Simulation summary

[DFT (LDA)] Ba2CuO3 (Immm), substitutional Sc on the Cu site, site fraction 1/5 (remark: doubtful: a missing or small moment may come from starting with too little spin, or none): average DOS within approximately ±0.4 eV of the Fermi level = 0.157 states/eV per atom
[DFT-r2SCAN] GeO2 (Ima2), neutral O vacancy (site 2 of 3), 36-atom cell: calculated largest gap near E_F = 3.797 eV, calculated electronic gap between occupied and empty levels = 3.797 eV [experiment: undoped GeO2 (rutile, P42/mnm): band gap = 4.68 eV]
[DFT-r2SCAN] Au5Ag6Cu(001) slab (Immm), film thickness 12.0 Å: mean distance to the closest neighbouring atom = 2.807 Å, extent of the slab's atomic coordinates along the surface normal = 10.18 Å, minimum nearest-neighbour distance = 2.713 Å
[DFT-PBEsol] KBr2(010) slab (C2/m), film thickness 7.4 Å: mean distance to the closest neighbouring atom = 2.859 Å, extent of the slab's atomic coordinates along the surface normal = 5.361 Å, minimum nearest-neighbour distance = 2.534 Å